1. (110)-oriented orthorhombic AuCoFe2 surface (Pmmm), 4.3 Å thick: PBEsol WF 4.87 eV